Computed values

## amorphous HfO2 with 6.7 OH/nm², inhibitor layer of methanesulfonic acid (bound by MeSO3H + OH* → CH3SO3* + H2O), 1.19 nm² of surface per supercell
optB88-vdW//r2SCAN+rVV10 results
remark: r2SCAN+rVV10 missed its lab check on layers' densities and losses; one patch of a glass that a learned potential made
ΔE_rxn per added molecule, 0 → 0.8 nm⁻²: -1.28 eV
ΔE_rxn per added molecule, 0.8 → 1.7 nm⁻²: -1.04 eV
ΔE_rxn per added molecule, 1.7 → 2.5 nm⁻²: -1.26 eV
ΔE_rxn per added molecule, 2.5 → 3.3 nm⁻²: -0.87 eV
ΔE_rxn per added molecule, 3.3 → 4.2 nm⁻²: -0.36 eV
ΔE_rxn per added molecule, 4.2 → 5 nm⁻²: 0.02 eV

## clean ruthenium (0001) surface, inhibitor layer of thiophene (bound by thiophene → C4H4S*), 1.57 nm² of surface per supercell
r2SCAN+rVV10 results
remark: this method missed its lab check on layers' densities and losses
ΔE_rxn per added molecule, 0 → 0.6 nm⁻²: -4.26 eV
ΔE_rxn per added molecule, 0.6 → 1.3 nm⁻²: -4.05 eV
ΔE_rxn per added molecule, 1.3 → 1.9 nm⁻²: -3.98 eV

## α-cristobalite SiO2(101) surface with 4.9 single silanol groups per nm², ordered monolayer of the silanetriol C2H8O3Si (O-H* + R-Si(OH)3 → O-Si(OH)2R* + H2O, R = ethyl)
r2SCAN+rVV10 on rev-vdW-DF2 geometries results
remark: not checked against measurements; the silanes aren't cross-linked; a small difference, which magnifies errors
reaction energy per additional molecule as coverage goes from 2.45 to 4.90 nm⁻² (negative if favourable): -0.7 eV

## bare Co(0001) substrate, ordered monolayer of the alcohol C4H10O (R-OH → RO* + ½ H2, R = butyl)
r2SCAN+rVV10 on rev-vdW-DF2 geometries results
remark: not checked against measurements; a small difference, which magnifies errors
reaction energy per additional molecule as coverage goes from 3.81 to 4.76 nm⁻² (negative if favourable): -0.2 eV
reaction energy per additional molecule as coverage goes from 4.76 to 5.44 nm⁻² (negative if favourable): -0.9 eV

## bare Cu(100) substrate, ordered monolayer of the carboxylic acid C5H10O2 (R-COOH → RCOO* + ½ H2, R = butyl)
BEEF-vdW on rev-vdW-DF2 geometries results
remark: not checked against measurements; a small difference, which magnifies errors
reaction energy per additional molecule as coverage goes from 3.94 to 4.51 nm⁻² (negative if favourable): -1.5 eV
reaction energy per additional molecule as coverage goes from 4.51 to 5.26 nm⁻² (negative if favourable): -0.6 eV

## clean molybdenum (110) surface, inhibitor layer of hexanethiol (bound by HexSH → C6H13* + S* + ½ H2), 1.54 nm² of surface per supercell
rev-vdW-DF2//r2SCAN+rVV10 results
remark: r2SCAN+rVV10 missed its lab check on layers' densities and losses; the first product reacted further; this form may be reached only by further steps
ΔE_rxn per added molecule, 0 → 0.7 nm⁻²: -4.51 eV
ΔE_rxn per added molecule, 0.7 → 1.3 nm⁻²: -4.56 eV
ΔE_rxn per added molecule, 1.3 → 2 nm⁻²: -3.98 eV
ΔE_rxn per added molecule, 2 → 2.6 nm⁻²: -3.73 eV
ΔE_rxn per added molecule, 2.6 → 3.3 nm⁻²: -2.77 eV

## bare W(110) substrate, ordered monolayer of the amine C12H27N (R-NH2 → RNH2*, R = dodecyl)
optB88-vdW on rev-vdW-DF2 geometries results
remark: not checked against measurements; a small difference, which magnifies errors
reaction energy per additional molecule as coverage goes from 3.54 to 4.04 nm⁻² (negative if favourable): -2.0 eV
reaction energy per additional molecule as coverage goes from 4.04 to 4.72 nm⁻² (negative if favourable): -2.3 eV

## bare TiN(100), ordered monolayer of the phosphonic acid C12H27O3P (R-PO(OH)2 → RPO3* + H2, R = dodecyl)
BEEF-vdW on rev-vdW-DF2 geometries results
remark: not checked against measurements; a small difference, which magnifies errors
reaction energy per additional molecule as coverage goes from 3.20 to 3.74 nm⁻² (negative if favourable): -0.6 eV
reaction energy per additional molecule as coverage goes from 3.74 to 4.48 nm⁻² (negative if favourable): -1.6 eV

## clean anatase TiO2(101) surface, ordered monolayer of the carboxylic acid C5H10O2 (R-COOH → RCOO* + H*, R = butyl, H* on a surface anion)
optB88-vdW on rev-vdW-DF2 geometries results
remark: not checked against measurements; a small difference, which magnifies errors; at one density or more, protons moved, so the layer isn't quite the equation's product
reaction energy per additional molecule as coverage goes from 3.45 to 5.17 nm⁻² (negative if favourable): -1.6 eV

## bare monoclinic ZrO2(-111), ordered monolayer of the sulfonic acid C8H18O3S (R-SO3H → RSO3* + H*, R = octyl, H* on a surface anion)
BEEF-vdW on rev-vdW-DF2 geometries results
remark: not checked against measurements; a small difference, which magnifies errors
reaction energy per additional molecule as coverage goes from 2.25 to 4.51 nm⁻² (negative if favourable): -1.3 eV

## unfunctionalized Cu2O(111), ordered monolayer of the carboxylic acid C11H5F17O2 (R-COOH → RCOO* + H*, R = 1H,1H,2H,2H-perfluorodecyl, H* on a surface anion)
rev-vdW-DF2 results
remark: not checked against measurements; a non-stoichiometric surface may be more stable; a small difference, which magnifies errors; at one density or more, includes a rearrangement of the surface; at one density or more, protons moved, so the layer isn't quite the equation's product
reaction energy per additional molecule as coverage goes from 2.15 to 3.23 nm⁻² (negative if favourable): -2.4 eV

## hydroxyl-covered (0001) plane of α-phase Al2O3 with 15.3 × 10¹⁴ bridging OH groups per cm², ordered monolayer of the silanetriol C8H20O3Si (O-H* + R-Si(OH)3 → O-Si(OH)2R* + H2O, R = octyl)
BEEF-vdW on rev-vdW-DF2 geometries results
remark: not checked against measurements; the silanes aren't cross-linked; a small difference, which magnifies errors
reaction energy per additional molecule as coverage goes from 3.41 to 5.11 nm⁻² (negative if favourable): 1.0 eV

## bare Ta(110) substrate, ordered monolayer of the phosphonic acid C4H11O3P (R-PO(OH)2 → RPO3H* + ½ H2, R = butyl)
BEEF-vdW on rev-vdW-DF2 geometries results
remark: not checked against measurements; a small difference, which magnifies errors; at one density or more, a proton has passed between the heads, so the equation gives their average form
reaction energy per additional molecule as coverage goes from 4.35 to 5.21 nm⁻² (negative if favourable): -0.6 eV

## amorphous Ta2O5 with 4.7 OH/nm², inhibitor layer of acetic acid (bound by AcOH + OH* → C2H3O2* + H2O), 1.27 nm² of surface per supercell
optB88-vdW//r2SCAN+rVV10 results
remark: r2SCAN+rVV10 missed its lab check on layers' densities and losses; one patch of a glass that a learned potential made; the slab has a lower form
ΔE_rxn per added molecule, 0 → 0.8 nm⁻²: -0.57 eV
ΔE_rxn per added molecule, 0.8 → 1.6 nm⁻²: -0.51 eV
ΔE_rxn per added molecule, 1.6 → 2.4 nm⁻²: -0.21 eV
ΔE_rxn per added molecule, 2.4 → 3.1 nm⁻²: -0.15 eV
ΔE_rxn per added molecule, 3.1 → 3.9 nm⁻²: -0.16 eV

## Si(100)-(2×1), with one OH and one H on each dimer, and every OH on the same side of the row, inhibitor layer of (dimethylamino)trimethylsilane (bound by SiMe3(NMe2) + H* → SiC3H9* + C2H7N), 1.18 nm² cell
rev-vdW-DF2//r2SCAN+rVV10 results
remark: r2SCAN+rVV10 missed its lab check on layers' densities and losses
ΔE_rxn per added molecule, 0 → 0.8 nm⁻²: -0.91 eV
ΔE_rxn per added molecule, 0.8 → 1.7 nm⁻²: -0.97 eV
ΔE_rxn per added molecule, 1.7 → 2.5 nm⁻²: -0.66 eV
ΔE_rxn per added molecule, 2.5 → 3.4 nm⁻²: -0.71 eV

## Si0.5Ge0.5(100)-(2×1), with one H on each dimer atom, inhibitor layer of (dimethylamino)trimethylsilane (bound by SiMe3(NMe2) + H* → SiC3H9* + C2H7N), 1.22 nm² cell
rev-vdW-DF2//r2SCAN+rVV10 results
remark: r2SCAN+rVV10 missed its lab check on layers' densities and losses; this layer may not form
ΔE_rxn per added molecule, 0 → 0.8 nm⁻²: -0.14 eV
ΔE_rxn per added molecule, 0.8 → 1.6 nm⁻²: -0.15 eV
ΔE_rxn per added molecule, 1.6 → 2.4 nm⁻²: 0.32 eV
ΔE_rxn per added molecule, 2.4 → 3.3 nm⁻²: 0.49 eV

## amorphous Si3N4 with 4.3 NH2 and 4.3 NH per nm², inhibitor layer of 2,2,6,6-tetramethyl-3,5-heptanedione (enol) (bound by Hthd + NH2* → C11H19O2* + NH3), 1.16 nm² cell
rev-vdW-DF2//r2SCAN+rVV10 results
remark: r2SCAN+rVV10 missed its lab check on layers' densities and losses; one patch of a glass that a learned potential made; the slab has a lower form; this layer may not form
ΔE_rxn per added molecule, 0 → 0.9 nm⁻²: -0.41 eV
ΔE_rxn per added molecule, 0.9 → 1.7 nm⁻²: -0.36 eV
ΔE_rxn per added molecule, 1.7 → 2.6 nm⁻²: 3.78 eV

## bare Rh(111), ordered monolayer of the thiol C12H26S (R-SH → RS* + ½ H2, R = dodecyl)
rev-vdW-DF2 results
remark: not checked against measurements; a small difference, which magnifies errors
reaction energy per additional molecule as coverage goes from 4.02 to 4.60 nm⁻² (negative if favourable): -2.6 eV
reaction energy per additional molecule as coverage goes from 4.60 to 5.36 nm⁻² (negative if favourable): -1.8 eV